Relaxed structures from a DFT study of the aqueous cleavage of the Si-Si bond of SiF3-Si(SiH3)2GeH3 (a cluster model of SiGe) by HF; 3 further explicit waters

They can include metastable forms and fragments. Learned potentials proposed many of the starting structures.

The reactants' complex (4 F, 1 Ge, 16 H, 3 O and 4 Si atoms, singlet), relaxed in B3LYP-D4 in a continuum of water:
28
pbc="F F F"
F 1.854 -0.224 0.796
Si 1.078 -1.389 0.011
F 1.575 -2.715 0.789
F 1.789 -1.533 -1.42
Si -1.238 -1.332 0.065
Si -1.871 -3.594 0.082
Si -2.178 -0.218 -1.772
Ge -1.831 -0.333 2.165
F 0.61 1.044 -1.43
O 2.645 3.323 0.734
O 0.114 2.684 0.225
O 3.299 1.772 -1.452
H -3.354 -3.684 0.074
H -1.339 -4.293 -1.117
H -1.35 -4.265 1.301
H -2.254 1.244 -1.541
H -1.428 -0.51 -3.017
H -3.563 -0.739 -1.924
H -1.072 -1.031 3.309
H -1.48 1.168 2.176
H -3.347 -0.488 2.384
H 0.355 1.761 -0.701
H 3.011 2.763 0.005
H 3.013 2.953 1.551
H 1.024 2.964 0.542
H -0.325 2.263 0.984
H 3.865 1.006 -1.27
H 2.398 1.401 -1.551

The products' complex (4 F, 1 Ge, 16 H, 3 O and 4 Si atoms, singlet), relaxed in B3LYP-D4 in a continuum of water:
28
pbc="F F F"
F 0.709 2.678 -0.14
Si 1.015 2.218 -1.674
F 2.542 1.655 -1.186
F 1.739 3.32 -2.632
Si -0.901 -0.369 1.129
Si -1.967 1.651 1.664
Si -1.009 -1.832 2.958
Ge -1.975 -1.388 -0.751
F -0.503 2.767 -2.155
O 3.272 -0.649 0.082
O 0.669 0.68 -2.248
O 1.772 -1.54 -1.713
H -3.249 1.35 2.357
H -1.131 2.473 2.578
H -2.279 2.446 0.449
H -0.346 -1.249 4.156
H -2.429 -2.109 3.301
H -0.344 -3.125 2.643
H -2.155 -0.387 -1.912
H -3.371 -1.909 -0.349
H -1.15 -2.586 -1.271
H 2.405 -1.281 -0.911
H 3.124 0.286 -0.178
H 2.873 -0.733 0.964
H -0.224 0.572 -2.613
H 1.293 -0.656 -1.963
H 0.527 -0.12 0.803
H 1.094 -2.16 -1.385

An intermediate (4 F, 1 Ge, 16 H, 3 O and 4 Si atoms, singlet), relaxed in B3LYP-D4 in a continuum of water:
28
pbc="F F F"
F 0.618 2.202 -2.904
Si 0.621 0.826 -2.015
F 0.153 -0.087 -3.369
F 2.091 0.071 -2.015
Si -1.205 0.066 -0.761
Si -1.897 1.647 0.821
Si -2.981 -0.445 -2.201
Ge -0.59 -1.982 0.323
F 1.187 1.784 -0.645
O 3.203 -1.337 0.178
O 2.497 0.809 1.363
O 1.012 0.299 3.384
H -0.845 1.913 1.835
H -2.228 2.934 0.151
H -3.117 1.178 1.533
H -3.259 0.686 -3.128
H -2.674 -1.649 -3.017
H -4.226 -0.719 -1.432
H 0.023 -2.959 -0.703
H 0.445 -1.765 1.443
H -1.833 -2.655 0.944
H 1.958 1.246 0.645
H 2.876 -1.108 -0.713
H 2.65 -2.082 0.464
H 1.88 0.615 2.165
H 2.804 -0.092 0.959
H 0.429 -0.44 3.14
H 0.409 1.041 3.558

The products' complex (4 F, 1 Ge, 16 H, 3 O and 4 Si atoms, singlet), relaxed in B3LYP-D4 in a continuum of water:
28
pbc="F F F"
F -1.231 3.531 -2.333
Si -0.047 2.423 -1.993
F -1.053 1.103 -2.136
F 1.101 3.554 -1.584
Si -0.807 -1.505 0.765
Si 1.274 -1.249 1.815
Si -2.125 -3.023 1.974
Ge -0.516 -2.309 -1.471
F 0.49 2.302 -3.563
O 1.325 2.688 1.589
O 1.308 1.127 -1.473
O -0.524 2.447 -0.187
H 1.912 -2.583 1.976
H 1.114 -0.639 3.162
H 2.183 -0.389 1.014
H -3.453 -3.205 1.329
H -1.441 -4.343 2.022
H -2.34 -2.553 3.369
H -1.8 -2.133 -2.305
H 0.634 -1.571 -2.195
H -0.146 -3.807 -1.445
H -1.123 1.732 0.091
H -1.505 -0.189 0.731
H 2.108 2.173 1.333
H 2.231 1.36 -1.674
H 1.167 0.21 -1.775
H 1.056 2.321 2.447
H 0.21 2.528 0.518

An intermediate (4 F, 1 Ge, 16 H, 3 O and 4 Si atoms, singlet), relaxed in B3LYP-D4 in a continuum of water:
28
pbc="F F F"
F -0.469 -0.339 3.406
Si -0.07 -0.487 1.782
F 1.275 0.537 1.933
F -1.179 0.845 1.48
Si 0.126 -0.874 -0.574
Si 1.907 0.265 -1.583
Si 0.468 -3.135 -1.072
Ge -1.828 -0.181 -1.774
F 0.786 -1.901 2.133
O -0.672 3.016 0.24
O -1.759 -1.689 1.703
O 1.614 3.108 1.148
H 3.198 -0.005 -0.891
H 1.695 1.738 -1.569
H 2.08 -0.137 -3.008
H -0.587 -3.997 -0.47
H 1.78 -3.614 -0.554
H 0.459 -3.391 -2.541
H -1.866 1.355 -1.966
H -1.931 -0.808 -3.185
H -3.118 -0.568 -1.011
H 2.311 3.191 0.477
H 0.358 3.127 0.564
H -0.973 2.161 0.677
H -2.54 -1.25 1.321
H -2.04 -2.006 2.58
H -0.686 2.859 -0.723
H 1.663 2.181 1.475
